Simulation summary

crystal, symmetry, case, theory, remark, E_a for diffusion at constant c_v [eV]
RuAl, Pm-3m, "V migration by the vacancy mechanism, starting from V on Ru's site and a vacancy of Ru, whose lowest pair has V moved to Al's site", PBEsol on r²SCAN geometries, the same calculation in r2SCAN missed its lab check; an upper bound, 1.66
intermetallic Mo3Al, "Pm-3n, cubic", "Ni diffusion by exchange with a vacancy, substituting for Mo, as a complex with a vacant Mo site", r2SCAN, this method missed its lab check; an upper bound, 2.41
niobium diboride, "P6/mmm, hexagonal", "Mg diffusion by exchange with a vacancy, substituting for Nb, as a complex with a vacant Nb site", optB86b-vdW on r²SCAN geometries, the same calculation in r2SCAN missed its lab check, 6.16
intermetallic OsAl, "Pm-3m, cubic", "Ga diffusion by exchange with a vacancy, substituting for Al, as a complex with a vacant Al site", RPBE on r²SCAN geometries, the same calculation in r2SCAN missed its lab check; an upper bound, 3.40
tungsten carbide, "P-6m2, hexagonal", "Bi diffusion by exchange with a vacancy, substituting for W, as a complex with a vacant W site", PBEsol on r²SCAN geometries, the same calculation in r2SCAN missed its lab check, 3.29
RhAl, Pm-3m, "Ni migration by the vacancy mechanism, on Al's site, paired with a vacancy of Al", PBEsol on r²SCAN geometries, the same calculation in r2SCAN missed its lab check, 3.05
zirconium diboride, "P6/mmm, hexagonal", "Fe diffusion by exchange with a vacancy, substituting for Zr, as a complex with a vacant Zr site", PBEsol on r²SCAN geometries, the same calculation in r2SCAN missed its lab check; may not be converged with the cell's size, 4.75
molybdenum mononitride, "Pnma, orthorhombic", "Au diffusion by exchange with a vacancy, substituting for Mo, with an Mo vacancy partner, cell setting b < c < a", optB86b-vdW on r²SCAN geometries, "the same calculation in r2SCAN missed its lab check; the perfect host can distort, which makes this less sure; a structure wasn't relaxed in its final electronic state", 2.31
intermetallic Ni2Al3, "P-3m1, trigonal", "Sb diffusion by exchange with a vacancy, starting from Sb_Ni + V_Ni, lowest-energy pair with Sb moved to the Al site", PBEsol on r²SCAN geometries, the same calculation in r2SCAN missed its lab check; may not be converged with the cell's size; an upper bound, 1.23
molybdenum monocarbide, "P-6m2, hexagonal", "Fe diffusion by exchange with a vacancy, substituting for C, as a complex with a vacant C site", PBEsol on r²SCAN geometries, the same calculation in r2SCAN missed its lab check; a lower path may be missing, 2.30
intermetallic RuTi, "Pm-3m, cubic", "Cr diffusion by exchange with a vacancy, substituting for Ti, as a complex with a vacant Ti site", optB86b-vdW on r²SCAN geometries, the same calculation in r2SCAN missed its lab check; an upper bound, 2.56
ruthenium monosilicide, "Pm-3m, cubic", "Re diffusion by exchange with a vacancy, substituting for Si, as a complex with a vacant Si site", RPBE on r²SCAN geometries, the same calculation in r2SCAN missed its lab check; may not be converged with the cell's size, 1.64
vanadium aluminum carbide, "P6_3/mmc, hexagonal", "Mo diffusion by exchange with a vacancy, substituting for Al, as a complex with a vacant Al site", r2SCAN, this method missed its lab check, 1.36
titanium trialuminide, "I4/mmm, tetragonal", "Ru diffusion by exchange with a vacancy, starting from Ru_Al + V_Al, lowest-energy pair with Ru moved to the Ti site", r2SCAN, this method missed its lab check; an upper bound, 0.86
titanium tantalum nitride (TiTaN2), "I4_1/amd, tetragonal", "Bi diffusion by exchange with a vacancy, ordered compound, not a random alloy, X_N–V_N pair (X = migrating atom)", RPBE on r²SCAN geometries, the same calculation in r2SCAN missed its lab check, 1.67
iridium monosilicide, "Pnma, orthorhombic", "Pt diffusion by exchange with a vacancy, substitutional on the Ir site, paired with an Ir vacancy, b < a < c setting", optB86b-vdW on r²SCAN geometries, the same calculation in r2SCAN missed its lab check; an upper bound, 2.76